DFT results

Formula	Space group	Case	Theory	Remark	Result
HO2⁻ oxidation of the germanium–hydrogen bond of Ge(GeH3)(OH)2-H, a cluster representing germanium, in aqueous medium	-	3 further explicit waters, etchant at 1 mol/L, an alternative to the lowest path found, one-step oxidation	LC-ωPBE-D3(BJ)/SMD//B3LYP-D4	this method missed its lab check; ωB97M-V's barriers for Ge and SiGe are far above those from measured etch rates	ΔG‡(25 °C, largest rise from reactants or any earlier minimum) 155.0 kJ/mol
cubic Co3O4	-	-	rev-vdW-DF2	open d shells are described poorly without a U	nearest-neighbor Co-Co distance 2.845 angstrom; d_min(Co-O) 1.916 angstrom; nearest-neighbor O-O distance 2.560 angstrom
Mo	Im-3m, No. 229	Al_Mo at the 71° mixed 1/2⟨111⟩ dislocation, Burgers vector 1/2⟨111⟩, line along ⟨111⟩, glide plane (110), one defect per 8.1 Å of line	PBEsol	-	shortest interatomic distance to Al in the bulk crystal 2.74 angstrom; Löwdin partial charge of Al in bulk material -0.62 e
monoclinic HfO2	-	Sn–vacancy complex (SnHf–VO), on the O site with 3 Hf neighbours at a mean 2.08 Å, net spin 0 μB at charge +2 and 1 μB at charge +1, in a metastable form at charge +2	HSE06	one charge is never the lowest (negative U); the host also self-traps holes; such barriers missed their lab check, and real ones can be far lower	classical activation energy for hole capture at charge +1, from the CC diagram 0.62 eV; E_b (Marcus), hole capture, q = +1 0.51 eV